- AuPb in P21/m, no. 11: PBEsol mean distance between the lead site and the 6 closest atoms 3.027 Å